First-principles data

ensemble Monte Carlo (on r²SCAN's valleys corrected by HSE06) predicts that ZnAl2O4 spinel (Fd-3m) (bands: hse06, direction: fastest, kelvin: 300, field: 100, length: 50) has a maximum drift velocity of electrons of 2.49 10⁷ cm/s, a drift velocity of electrons at 100 kV/cm of 1.22 10⁷ cm/s, a mean velocity of electrons over their first 50 nm at 100 kV/cm of 1.15 10⁷ cm/s and an electron mobility along the field by Monte Carlo of 290 cm²/(V s). DFT-HSE06 gives cesium praseodymium osmium iodide (Cs4Pr6OsI13) (C2/m, monoclinic) (remark: 4f levels left out) a calculated band gap of 0.42 eV. DFT-r2SCAN predicts that the Sc-Pt compound ScPt5 (Cmmm, orthorhombic) has an energy of formation of -0.75 eV/atom. DFT-r2SCAN gives a neutral O monovacancy (V_O) in silver aluminum oxide (AgAlO2) (Pna2_1, orthorhombic) a change of the net moment by a vacancy of 0.00 μB. DFT-r2SCAN gives the AuPt7Ni24Ge30SiB (0 1 -1) surface (P1, triclinic) (slab: large) an adsorption energy of H2O by r2SCAN of -0.51 eV, an adsorption energy of NH3 by r2SCAN of -1.13 eV and an adsorption energy of H2O less that of NH3 by r2SCAN of 0.62 eV. DFT-r2SCAN predicts that La13Cs11N2Se18S5 (Pm, monoclinic) has a net moment of 0.00 μB/atom. DFT-HSE06 gives iron tantalum nitride (Fe2TaN3) (Cmc2_1, orthorhombic) a calculated band gap of 1.36 eV. the study of adsorption in HSE06+D4 (starting from r²SCAN's structures) predicts that the (01-12) surface of cobalt gold bismuth antimonide (CoAu7Bi6Sb10) (R-3, rhombohedral) has an adsorption energy of COOH by HSE06+D4 of -1.15 eV, an adsorption energy of HCOO by HSE06+D4 of -1.42 eV and an adsorption energy of COOH less that of HCOO by HSE06+D4 of 0.27 eV.